formula, symmetry, case, functional, surface formation energy [J/m²]
AlB2-type ScB2, P6/mmm, (11-22) surface, r2SCAN, 2.72
(2-1-13)-oriented Pd3Pb3Bi4 surface, R-3, -, r2SCAN+rVV10, 0.68
(010)-oriented Mg8Ni15PtO24 surface, Cmm2, -, r2SCAN+U, 0.80
(10-1)-oriented Li3In3SiTe4Se4 surface, P2, -, r2SCAN+rVV10, 0.49
(110)-oriented FeCo2Al4 surface, I4/mmm, -, r2SCAN, 2.06
(101)-oriented CaIr2SiAs surface, P4/nmm, -, r2SCAN, 1.11
Ac3AlO6, Cmc21, (111) surface, r2SCAN, 1.07
(001)-oriented Rh2Pt6P3 surface, I41md, -, r2SCAN, 1.05
(111)-oriented Mg8MoCd7Sn16As32 surface, P-4, -, r2SCAN+rVV10, 0.72
(111)-oriented La5Al3Ge3O18 surface, P-1, -, r2SCAN, 1.44
Mn8Pt7Si, I4/mmm, (111) surface, r2SCAN, 1.54
(0001)-oriented MnCo3Al4 surface, R-3m, -, r2SCAN, 1.87